Computed values

crystal	symmetry	method	remark	mixing energy relative to CdHg3STe3 and CdZn3STe3 in the Pmm2 structure [meV per atom]
Cd2Zn5HgS2Te6	Amm2	PBEsol+D3	doubtful: it includes the strain energy of another functional's geometry	-1.017